With r²SCAN, we obtain for tetragonal WMoGe4 (P4/mmm, tetragonal) a Drude plasma frequency of 2.46 eV, a square root of the mean-square Fermi velocity of 4.85 ×10⁵ m/s, a figure of merit ρ_0λ of 44.9 ×10⁻¹⁶ Ω m², a minimum plasma frequency of 2.25 eV, a largest principal value of ω_p of 2.82 eV and a ρλ product along the best axis of 35.2 ×10⁻¹⁶ Ω m². With r²SCAN, we obtain for Ti2AuZn2 (P4/mbm) a Drude plasma frequency of 2.18 eV, a square root of the mean-square Fermi velocity of 2.16 ×10⁵ m/s, a figure of merit ρ_0λ of 24.6 ×10⁻¹⁶ Ω m², a minimum plasma frequency of 1.51 eV, a largest principal value of ω_p of 3.11 eV and a ρλ product along the best axis of 13.1 ×10⁻¹⁶ Ω m². With r²SCAN, we obtain for orthorhombic Mg5Rh6Al (Immm, orthorhombic) a Drude plasma frequency of 6.26 eV, a square root of the mean-square Fermi velocity of 7.22 ×10⁵ m/s, a figure of merit ρ_0λ of 9.30 ×10⁻¹⁶ Ω m², a minimum plasma frequency of 6.14 eV, a largest principal value of ω_p of 6.34 eV and a ρλ product along the best axis of 9.11 ×10⁻¹⁶ Ω m². With r²SCAN, we obtain for monoclinic Mg8Cu2In (C2/m, monoclinic) a Drude plasma frequency of 5.81 eV, a square root of the mean-square Fermi velocity of 8.38 ×10⁵ m/s, a figure of merit ρ_0λ of 13.0 ×10⁻¹⁶ Ω m², a minimum plasma frequency of 5.37 eV, a largest principal value of ω_p of 6.02 eV and a ρλ product along the best axis of 12.0 ×10⁻¹⁶ Ω m². Calculations on monoclinic La8MgAg2 (C2/m, monoclinic) with r²SCAN yield a Drude plasma frequency of 2.49 eV, a square root of the mean-square Fermi velocity of 2.77 ×10⁵ m/s, a figure of merit ρ_0λ of 23.7 ×10⁻¹⁶ Ω m², a minimum plasma frequency of 2.21 eV, a largest principal value of ω_p of 2.66 eV and a ρλ product along the best axis of 21.2 ×10⁻¹⁶ Ω m². With r²SCAN, we obtain for AlZr4N2S (P-6m2) a Drude plasma frequency of 3.96 eV, a square root of the mean-square Fermi velocity of 5.25 ×10⁵ m/s, a figure of merit ρ_0λ of 17.3 ×10⁻¹⁶ Ω m², a minimum plasma frequency of 2.56 eV, a largest principal value of ω_p of 4.50 eV and a ρλ product along the best axis of 13.6 ×10⁻¹⁶ Ω m². With r²SCAN, we obtain for AgZnAl2 (R-3m) a Drude plasma frequency of 7.48 eV, a square root of the mean-square Fermi velocity of 11.3 ×10⁵ m/s, a figure of merit ρ_0λ of 10.7 ×10⁻¹⁶ Ω m², a minimum plasma frequency of 5.46 eV, a largest principal value of ω_p of 8.31 eV and a ρλ product along the best axis of 9.01 ×10⁻¹⁶ Ω m². With r²SCAN, we obtain for monoclinic Sr2Pd3In2 (C2/m, monoclinic) a Drude plasma frequency of 4.30 eV, a square root of the mean-square Fermi velocity of 5.60 ×10⁵ m/s, a figure of merit ρ_0λ of 16.3 ×10⁻¹⁶ Ω m², a minimum plasma frequency of 3.20 eV, a largest principal value of ω_p of 4.98 eV and a ρλ product along the best axis of 12.6 ×10⁻¹⁶ Ω m². Calculations on cubic BaIrGa3 (Pm-3m, cubic) with r²SCAN yield a Drude plasma frequency of 2.36 eV, a square root of the mean-square Fermi velocity of 4.19 ×10⁵ m/s and a figure of merit ρ_0λ of 40.0 ×10⁻¹⁶ Ω m². Calculations on tetragonal FeCo2Zn (P4/mmm, tetragonal) with r²SCAN yield a Drude plasma frequency of 5.83 eV, a square root of the mean-square Fermi velocity of 6.25 ×10⁵ m/s, a figure of merit ρ_0λ of 11.5 ×10⁻¹⁶ Ω m², a minimum plasma frequency of 5.34 eV, a largest principal value of ω_p of 6.06 eV and a ρλ product along the best axis of 10.7 ×10⁻¹⁶ Ω m². With r²SCAN, we obtain for orthorhombic Y6GaAl2 (Immm, orthorhombic) a Drude plasma frequency of 1.13 eV, a square root of the mean-square Fermi velocity of 1.69 ×10⁵ m/s, a figure of merit ρ_0λ of 71.1 ×10⁻¹⁶ Ω m², a minimum plasma frequency of 1.05 eV, a largest principal value of ω_p of 1.22 eV and a ρλ product along the best axis of 60.3 ×10⁻¹⁶ Ω m². With r²SCAN, we obtain for orthorhombic In13Sn3 (Amm2, orthorhombic) a Drude plasma frequency of 6.84 eV, a square root of the mean-square Fermi velocity of 10.1 ×10⁵ m/s, a figure of merit ρ_0λ of 11.4 ×10⁻¹⁶ Ω m², a minimum plasma frequency of 6.30 eV, a largest principal value of ω_p of 7.18 eV and a ρλ product along the best axis of 10.4 ×10⁻¹⁶ Ω m².